Computed values

Ge dangling bond back-bonded to three Si atoms near the SiO₂/relaxed Si₀.₇₅Ge₀.₂₅(001) interface, 0.5 Å into the Si0.75Ge0.25 from interface 2, total charge 0, reaction: Ge• + H2O → Ge-OH + H
functional: LC-ωPBE
remark: one path at one site in one model; the released atom ends up bonded, not free; the products have a lower arrangement; not checked against measurements
energy of the final state relative to the neutral dangling bond alone and H2O in the gas: 1.32 eV